Simulation summary

crystal & symmetry & functional & ΔE$_{f}$ [eV per atom] \\
\hline
TiZnAl & P-6m2, #187 & RPA@r²SCAN & -0.31 \\